Calculated properties

Within DFT-PBEsol, a (100) slab of CdZn2SeTe2 (I-4m2) (t_film = 4.3 Å) is found to have a valence band maximum below the vacuum level of 5.23 eV.